DFT-r2SCAN run on AgAl3 (Pmmn) finished: volume per atom = 16.2 A^3/atom